Computed values

According to rev-vdW-DF2 on r²SCAN+rVV10 geometries, one S atom on free-standing monolayer 1H-WS2 with two S vacancies, one in each face and as close as they can be (at the transition state for passing through) (remark: bonds of the sheet break open; changing places with one of the sheet's atoms may be far easier) has a net spin moment of 2 μB. According to HSE06-D3(BJ)//r²SCAN+rVV10, the reaction Al(CH3)2* → AlCH3* + CH3* (decomposition of an adsorbed fragment; the group's CH3 moves to a surface Si atom that is three or more bonds from its site, and its Al atom bonds to a surface Si atom that is two bonds from its site) at the two atoms of one dimer (Si-Al(CH3)2 and Si-CH3) on otherwise clean Si₀.₅Ge₀.₅(001)-(2×1) strained to the Si lattice constant (−2.0%) (lateral cell area of 2.36 nm²) (remark: not checked against measurements; a state with two lone dangling bonds may have a lower, spin-polarized form; one random arrangement of the alloy; the initial surface has a lower form; the surface rearranged as it relaxed) has a reaction energy of -0.99 eV. According to r²SCAN molecular dynamics, the recoil ejection of HfF5 from the surface of rearranged form of fluorinated monoclinic HfO2(-111), with F, then modified (O replaced by 2 F: 1.5 per nm²) (one trajectory at a recoil energy of 13.84 eV, collective outward-normal kick to HfF₅ including bridging ligands, 2 Hf-O, 1 Hf-F and 5 F-Hf surface bonds, Hf 3.77 Å below the highest atom, 1.31 nm² cell, 0 K, departing species defined as the kicked atoms and any ligands hanging on them, excluding any that split off) (remark: may be off, as the trajectory didn't conserve energy well) has a kinetic energy of the departing fragment along the normal (at 16.65 fs) of 11.93 eV, a kinetic energy of the departing fragment along the normal (at 36.7 fs) of 8.57 eV, a kinetic energy of the departing fragment along the normal (at 59.79 fs) of 5.52 eV, a kinetic energy of the departing fragment along the normal (at 86.22 fs) of 4.14 eV, a kinetic energy of the departing fragment along the normal (at 116.65 fs) of 3.15 eV and a kinetic energy of the departing fragment along the normal (at 142.63 fs) of 2.96 eV. According to PBEsol on r²SCAN geometries, the Wᵢ defect in hexagonal HfB₂ in P6/mmm (remark: not checked against measurements; may not be converged with the cell's size; it pushes an atom of B off its site) has a solution energy (against bulk W) of 13.76 eV.